[PBEsol] Zr2SiGeO8 (space group I-4): volume = 10.1 Å³/atom
[MACE-MPA-0 (machine-learned potential)] InAlAs2 (space group P3m1): volume = 26.4 Å³/atom
[PBEsol] GaInAsP (space group Pmm2), (1,1) superlattice: volume = 24.3 Å³/atom
[PBEsol] ZrHfO4 (space group Pca21), (2,2) superlattice: volume = 11.1 Å³/atom
[PBE] Mg2CdAs2 (space group P-4m2): volume = 22.1 Å³/atom
[GFN1-xTB (tight binding)] NbMoSe2S2 (space group P-6m2), 2 + 2 superlattice: volume = 17.6 Å³/atom
[PET-OMAD-S (machine-learned potential)] Bi2Nb3TaP2 (space group Pmm2): volume = 19.0 Å³/atom
[PET-OMat-S (machine-learned potential)] InAlGa2N2As2 (space group P3m1), (2,2) superlattice: volume = 18.3 Å³/atom
[PET-OMAD-S (machine-learned potential)] PbSiSnGe (space group Pm), 2 + 2 superlattice: volume = 28.9 Å³/atom
[SevenNet-0 (machine-learned potential)] Tl2AuAgO4 (space group P-6m2): volume = 17.1 Å³/atom
[PBE] GaSb: volume = 30.0 Å³/atom
[PBEsol] Pb2CSi (space group P-4m2): volume = 23.8 Å³/atom
[EAM (force field)] Ni4PtPdFe2 (space group Pm), (2,2) superlattice: volume = 11.9 Å³/atom
[LDA] Sn2MgI3Br3 (space group P31m), (1,1) superlattice: volume = 32.9 Å³/atom
[PBE] NiCoSi4 (space group P4/mmm): volume = 13.0 Å³/atom
[PBE] GaAlP2 (space group P-4m2), (2,2) superlattice: volume = 20.9 Å³/atom